First-principles data

With optB88-vdW, we obtain for tetragonal LaIrP [I4_1md, No. 109] a DOS within ~0.2 eV of E_F of 0.624 states/eV per atom.
When CaZrO3 (Pnma) is measured, the formation enthalpy is -1766.9 kJ/mol, or -3.6625 eV/atom (298 K). With GGA-PBEsol, we obtain for tetragonal calcium zirconium oxide (CaZrO3) [P4mm, No. 99] (remark: doubtful: it includes the strain energy of another functional's geometry) a formation energy of -3.30 eV atom⁻¹.